Simulation summary

Crystal; Case; Functional; Remark; Mixing energy relative to isostructural AlN and GaN sheets [meV atom⁻¹]
AlGaN2; sheet; vdW-DF-cx; doubtful: the cell and its end members may not have kept one structure; -0.019